H-covered Si(001)-2×1, neutral Ge atom on Si's site, 2.36 nm² cell; r2SCAN+rVV10; average Ge–host bond length in the topmost atomic layer 2.41 angstrom; mean Ge–host bond distance with Ge in the 2nd atomic layer 2.40 angstrom; mean length of the Ge atom's bonds to the host (in the third atomic layer (between the dimer rows)) 2.41 Å; mean length of the Ge atom's bonds to the host (in the third atomic layer (under a dimer row)) 2.38 Å; mean length of the Ge atom's bonds to the host (in the fourth atomic layer (between the dimer rows)) 2.41 Å; mean length of the Ge atom's bonds to the host (in the fourth atomic layer (under a dimer row)) 2.37 Å